Simulation summary

We ran rVV10 on a sheet of LaGeI in P-3m1 (1 layer) (remark: doubtful) and found that its mean density of states in a window of roughly ±0.2 eV centred on EF is 0.358 states/eV per atom.